SCAN predicts that Y₄PdAuPb₂ (Pm, No. 6) ((1,1) superlattice) has a density of states within about 0.4 eV of the Fermi level of 0.553 states/eV per atom.